According to harmonic transition-state theory on RPBE//rev-vdW-DF2, the reaction C2H6* → C2H5* + H* on Ru(0001) has a log10 kb (s⁻¹ per site, unit coverages) at 300 °C of 7.1 and a reactive sticking coefficient at 300 °C (log10) of -10.8.

According to harmonic transition-state theory on RPBE//rev-vdW-DF2, the ALD surface step SiH4* + Cl* → SiH3* + HCl* on Mo(110) with 8.9 nm⁻² of preadsorbed Cl (1.12 nm² of surface per periodic cell) (remark: the layer rearranges into a higher form than its reference, and a lower one may exist; a lower path, on which other bonds change too, may exist; only an estimate, as no saddle converged) has a log10 kb (s⁻¹ per site, unit coverages) at 300 °C of -3.5.

At the harmonic transition-state theory on optB88-vdW//rev-vdW-DF2 level, the dissociation step SiF(a) → F(a) + Si(a) on Ni2Si(100) (δ phase, Ni termination, b < a < c) (remark: the same calculation in rev-vdW-DF2 missed its lab check on barriers; the surface itself rearranges) shows a log10 kb (s⁻¹ per site, unit coverages) at 300 °C of 7.6.

According to harmonic transition-state theory on RPBE//rev-vdW-DF2, the surface reaction HCOOH_ads → COOH_ads + H_ads on Rh(111) with 6.0 × 10¹⁴ cm⁻² of preadsorbed Cl (1.01 nm² of surface per periodic cell) has a log10 kb (s⁻¹ per site, unit coverages) at 300 °C of 5.8.

At the harmonic transition-state theory on r2SCAN+rVV10//rev-vdW-DF2 level, SiI3* → SiI2* + I* on C49 TiSi2(021) (Si-terminated, a < c < b setting) (remark: the same calculation in rev-vdW-DF2 missed its lab check on barriers; an adsorbate has partly split; the surface itself rearranges; DFT didn't follow the whole path; the saddle is mainly another motion than the bond's breaking) shows a log10 kb (s⁻¹ per site, unit coverages) at 300 °C of 4.2.

According to harmonic transition-state theory on RPBE//rev-vdW-DF2, Si3H8(ads) → SiH3SiH2SiH2(ads) + H(ads) on hexagonal MoSi2(10-11) (Si termination) (remark: a bond is so stretched that an adsorbate may be little more than its pieces; the saddle has no imaginary mode on a rigid slab; the saddle is mainly another motion than the bond's breaking) has a log10 kb (s⁻¹ per site, unit coverages) at 300 °C of 3.5.

At the harmonic transition-state theory on rev-vdW-DF2 level, the reaction Co(Me-amd)* → Co(CH3NC(CH3)NCH2)* + H* on Al/Co-terminated CoAl(110) (Me-amd: N,N'-dimethylacetamidinate) (remark: this method missed its lab check on barriers; the program warned about an electronic state) shows a log10 kb (s⁻¹ per site, unit coverages) at 300 °C of 3.2.

According to harmonic transition-state theory on rev-vdW-DF2, the reaction Mo(CO)2* → Mo(CO)* + CO* on Mo/N-terminated β-Mo2N(001) (remark: this method missed its lab check on barriers; the saddle has no imaginary mode on a rigid slab) has a log10 kb (s⁻¹ per site, unit coverages) at 300 °C of 11.0.

According to harmonic transition-state theory on r2SCAN+rVV10//rev-vdW-DF2, the reaction cyclo[CH2CH2CH2CHCH]* → cyclo[CH2CH2CHCHCH]* + H* on Al-terminated Al3Ti(110) (remark: the same calculation in rev-vdW-DF2 missed its lab check on barriers; a lower minimum than the products' lies just after the saddle) has a log10 kb (s⁻¹ per site, unit coverages) at 300 °C of 5.6.

At the harmonic transition-state theory on optB88-vdW//rev-vdW-DF2 level, NiF2(ads) → NiF(ads) + F(ads) on NiSi(111) with mixed Ni/Si termination (remark: the same calculation in rev-vdW-DF2 missed its lab check on barriers; a bond is so stretched that an adsorbate may be little more than its pieces; the saddle has no imaginary mode on a rigid slab; the surface itself rearranges; the barrier may be too low, as DFT didn't follow the whole path) shows a log10 kb (s⁻¹ per site, unit coverages) at 300 °C of 1.5.

At the harmonic transition-state theory on RPBE//rev-vdW-DF2 level, the conversion of adsorbed CH3CH2OH and adsorbed fluorine into adsorbed CH3CH2O and adsorbed HF on Ir(111) shows a log10 kb (s⁻¹ per site, unit coverages) at 300 °C of 12.5.